When ordered Mo0.75W0.25Se1.5S0.5 in Cm is calculated with GFN1-xTB (tight binding) (remark: doubtful: it includes the strain energy of another functional's geometry), the Mo3WS8–Mo3WSe8 mixing energy (Imm2 endmembers as reference) is -12.56 meV atom⁻¹.

We ran r2SCAN+D3(BJ) on ordered Mo0.75W0.25Se0.25S1.75 in Cm and found that its Mo3WS8–Mo3WSe8 mixing energy (Imm2 endmembers as reference) is -0.154 meV atom⁻¹.